DFT results

| formula | case | method | remark | ΔEB(Zn 2p) with respect to the pristine-film Zn average [eV] |
|---|---|---|---|---|
| amorphous InGaZnO4 (cooled at 270 K/ps) | Zn atom (neighbours O at 1.92, 1.94 and 2.00 Å; H at 1.62 Å; nearest metal Ga at 2.98 Å; 1.62 Å from the defect) at interstitial H (charge -1; as H on metal; nearest metals Zn at 1.6 Å, In at 1.8 Å, Ga at 2.5 Å, Zn at 3.0 Å and In at 3.2 Å) | LAK ΔSCF on r2SCAN geometries | not checked against measurements; a learned potential made the glass; usually not the lowest form at this charge; without the cell's charged background, about 0.2 eV higher per unit of positive charge | 0.02 |